PBE0-D3(BJ)//ωB97X-D3(BJ) predicts that the gas-phase dissociation ZnMe(vinyl) → Zn(vinyl) + CH3 (remark: not checked against measurements) has a bond dissociation energy at 0 K of 3.08 eV.
DFT (r2SCAN) gives baddeleyite-type (P21/c) HfO2 with 12.5% Mo substitution and 6.25% charge-compensating vacancies, both as a share of cation sites (zero stress, one Hf26Mo4O64 special quasirandom structure (SQS)) (remark: not checked against measurements) a computed band gap (counting any defect levels) of 2.02 eV.
rev-vdW-DF2 predicts that (CH3)_N in free-standing monolayer h-BN (remark: the same atoms are lower as another defect; depends on the cell's size; not checked against measurements) has a formation energy when neutral (from graphite, H2 gas and N2 gas) of 3.46 eV.
LAK on r²SCAN geometries predicts that an In atom (bonded to 5 O; to 6 O without the defect; 2.33 Å from the defect) at an O vacancy (charge 0; the missing O was bonded to 3 In and 1 Zn; nearest metals In at 1.2 Å, Zn at 2.1 Å, In at 2.3 Å, In at 3.1 Å and In at 3.2 Å) in a-InZnO (In:Zn = 1:2) (remark: such values missed their lab check, which had only other elements; a learned potential made the glass; the structure isn't a minimum in HSE06) has a quadrupole coupling C_Q of ¹¹⁵In of -229 MHz.
RPBE predicts that Si at the coincidence interface of Cu(111) with Ru(0001) (one solute atom per 0.72 nm², matched at 13:12 surface cells, rotated by 16.1°, Ru strained by -2.7% and -2.7%) (remark: the same calculation in r2SCAN missed its lab check; an idealized interface, with no sites tried inside the Ru; the conductor would break within itself first) has a Rice-Wang change in the work of separation per solute atom (negative if embrittling) (solute on the Ru fracture surface) of 0.00 eV.
ωB97M-V/SMD//B3LYP-D4 predicts that the aqueous cleavage of the B-O bond of [B(OH)2F-OSiH3]⁻ (a cluster model of borosilicate glass) by water (helped by H3PO4) (reactants plus 3 explicit H2O, etchant conc. 1 M, dissociative mechanism) (remark: this method missed its lab check) has an electronic energy of the reactant complex relative to the separated reactants of -61.2 kJ/mol, an electronic energy of the first transition state relative to the separated reactants (B-O breaks) of -39.0 kJ/mol, an electronic energy of the intermediate relative to the separated reactants (with the bond broken and nothing in its place) of -53.8 kJ/mol, an electronic energy of the second transition state relative to the separated reactants (B-O forms) of -39.2 kJ/mol and an electronic energy of the product complex relative to the separated reactants of -60.2 kJ/mol.
DD-RSH-CAM predicts that Ge-site K (KGe) in zinc-blende GeSi (remark: a further charge may be stable; a charge may not be stable) has a lowest stable charge of -1 e.
LAK on r²SCAN geometries gives an O atom (bonded to 2 In and 2 Ga; to 1 In and 2 Ga without the defect; 3.84 Å from the defect) at interstitial H (charge -1; as a hydroxyl; nearest metals In at 2.5 Å, In at 2.7 Å, Zn at 2.8 Å, Zn at 2.8 Å and In at 2.9 Å) in a-InGaZnO (In:Ga:Zn = 2:1:1) (remark: such values missed their lab check; a learned potential made the glass; the structure isn't a minimum in HSE06; metals trap two of the electrons, and in HSE06 such forms are almost never as stable as charge +1; includes a lasting rearrangement of the glass) a quadrupole coupling C_Q of ¹⁷O of 2.38 MHz.